When NV⁻ in 3C-SiC at (+0.5, +0.5, 0)% strain, 2.4% ¹³C and 4.7% ²⁹Si is calculated with VASP (PBE) and PyCCE, the Fermi contact hyperfine coupling a of ¹³C at C1 is 39.8 MHz, the nuclear-spin memory qubits per defect center is 0.700, the T_2* is 1.74 µs and the T_2,echo is 1.19 ms.
We ran r2SCAN with core polarisation on the NV⁻ center in diamond with 3.55% ¹³C under (−1.8, −1.8, −1.8)% strain and found that its Fermi contact hyperfine coupling a of ¹³C at C1 is 156 MHz.